* orthorhombic GdPd2SiGe in #63: HISS volume 18 Å^3/atom
* CaYO4 in Cm: r²SCAN volume 13 Å^3/atom
* trigonal AlBN2 in #156: WC volume 8 Å^3/atom
* triclinic molybdenum tungsten osmium telluride (Mo3WOs2Te8) in #1: PBEsol volume 25 Å^3/atom
* tetragonal titanium vanadium germanide (TiVGe) in #139: PET-OMat-S (machine-learned potential) volume 15 Å^3/atom
* tetragonal Ru-Ni-Cu compound RuNi2Cu in #123: LDA volume 11 Å^3/atom
* hexagonal Tl3OAt in #194: HSE06 volume 31 Å^3/atom
* FePtNi in C2: PBEsol volume 12 Å^3/atom
* tetragonal Pd-Cu-Al compound PdCu2Al3 in #123: SevenNet-l3i5 (machine-learned potential) volume 14 Å^3/atom
* Ca2Ir2InSn3 in Cm: PET-OMat-S (machine-learned potential) volume 23 Å^3/atom
* orthorhombic Ta2Pt2SiGe in #31: r²SCAN volume 16 Å^3/atom
* tetragonal Sr-Ta-Ir compound SrTaIr in #129: PET-MAD-S 1.6 (machine-learned potential) volume 26 Å^3/atom
* tetragonal Ir-Ni compound Ir3Ni4 in #139: PBEsol volume 12 Å^3/atom
* tetragonal strontium iridium nitride (Sr2IrN2) in #139: TM volume 19 Å^3/atom
* tetragonal Nb-W-Mo compound NbW2Mo5 in #139: PBEsol volume 16 Å^3/atom
* HfTaV2S8 in P2/m: rev-vdW-DF2 volume 19 Å^3/atom
* monoclinic Os2SiGe in #4: HSE06 volume 14 Å^3/atom
* cubic La-Au-Sn compound LaAuSn in #216: r²SCAN volume 28 Å^3/atom
* tetragonal Ca-Au-Bi compound CaAuBi2 in #129: r²SCAN volume 27 Å^3/atom
* tetragonal Sr-Ag-Zn compound Sr5AgZn4 in #123: r²SCAN volume 29 Å^3/atom
* monoclinic YAgSeTe in #12: r²SCAN volume 27 Å^3/atom
* cubic Sc-Zr-Ru-Ir compound ScZrRuIr in #216: r2SCAN+SOC volume 17 Å^3/atom
* BaSrCdPBi in Cmc21: r²SCAN volume 33 Å^3/atom
* rhombohedral Pt-Ni-Cu compound PtNi2Cu3 in #166: r²SCAN volume 12 Å^3/atom
* monoclinic Ca-Pt-Ga-Sn compound Ca2Pt2GaSn3 in #8: PBEsol volume 21 Å^3/atom
* orthorhombic YFe2AsP in #42: MACE-MPA-0 (machine-learned potential) volume 15 Å^3/atom
* Ba2Pt3Cu in R-3m: r²SCAN volume 21 Å^3/atom
* orthorhombic Mo-Ru-Al compound MoRuAl4 in #65: PET-OMAD-S (machine-learned potential) volume 14 Å^3/atom
* monoclinic AcHO2 in #4: HSE06 volume 15 Å^3/atom
* AgGe2As3 in Cc: HSE06 volume 24 Å^3/atom
* ZrAg2Si2 in Fmmm: PET-OMAD-S (machine-learned potential) volume 17 Å^3/atom
* monoclinic W-Mo compound W5Mo in #12: PET-OMAD-S (machine-learned potential) volume 16 Å^3/atom